Calculated properties

Formula; Space group; System; Theory; Mean distance to the nearest neighbour [Å]; Shortest distance from Mo to its first shell of neighbours [Å]; Longest distance from Mo to its first shell of neighbours [Å]
Mo5B6; Cmmm, No. 65; (001)-plane biaxial strain: +3%, cell clamped out of plane; DFT (PBEsol); 2.081; 2.307; 2.603